Calculated properties

crystal & symmetry & case & functional & remark & formation energy [eV/atom] & measured \\
\hline
Ba2CoGa3O8 & P21 & - & PBE+U & - & -2.42 & - \\
Ni3Al & Fm-3m & - & GGA-PBE & - & -0.39 & Ni3Al (α', Pm-3m): formation enthalpy -150.8 kJ/mol \\
Al3V3N8 & P-6 & - & r²SCAN & - & -1.06 & - \\
MgZn3GeO6 & R3m & - & GGA-PBE & - & -1.55 & - \\
Hf4WN5 & I4/mmm & - & PET-MAD-S 1.6 (machine-learned potential) & - & -1.48 & - \\
Pb2PTaO6 & Amm2 & - & DFT-LDA & doubtful: it includes the strain energy of another functional's geometry & -2.12 & - \\
MoCo & R-3m & - & GGA-PBE & not the ground state & 0.26 & - \\
Sn3Si3C4Ge2 & P3m1 & - & rev-vdW-DF2 & - & 0.32 & - \\
TiMoSi4 & Amm2 & - & GGA-PBEsol & - & -0.43 & - \\
CoAg & P-6m2 & - & MACE-MPA-0 (machine-learned potential) & - & 0.45 & - \\
Sn2ZnH6 & I4/mmm & - & WC & doubtful: it includes the strain energy of another functional's geometry & 0.33 & - \\
MgSiAs2 & P3m1 & - & MACE-MPA-0 (machine-learned potential) & - & -0.16 & - \\
ordered Ga0.5Al1.5O3 & R-3 & ordered R-3 structure with 50% unlike-atom pairs & GGA-PBE & doubtful: it includes the strain energy of another functional's geometry & -2.64 & - \\
BaS (barium monosulfide) & F-43m & - & DFT-LDA & - & -1.93 & BaS (Fm-3m): formation enthalpy -111.2 kcal/mol (291 K) \\
In2NSb & P-4m2 & - & PET-MAD-S 1.6 (machine-learned potential) & - & 0.10 & - \\
BaSrTi2O6 (BST 50/50) & R3m & - & GGA-PBE & doubtful: it includes the strain energy of another functional's geometry & -3.08 & - \\
AuAlSe2 & P3m1 & - & LAK & doubtful: it includes the strain energy of another functional's geometry & -0.35 & - \\
Gd2Ru3Si5 & Ibam & - & PBE+U & - & -0.81 & - \\
CdZnSe2 & P3m1 & - & MACE-MPA-0 (machine-learned potential) & - & -0.66 & - \\
Re3Mn3Sn2 & Pm & - & r²SCAN & doubtful: it includes the strain energy of another functional's geometry & 0.30 & - \\
GaAl2Sb2As & Cm & - & SevenNet-l3i5 (machine-learned potential) & - & -0.23 & - \\
Cd3SSe2 & P-3m1 & - & GGA-PBEsol & - & -0.48 & - \\
SrNi2GaSi & I4mm & - & GGA-PBE & - & -0.48 & - \\
Ge2In2Te5 & P-3m1 & - & rVV10 & - & -0.17 & - \\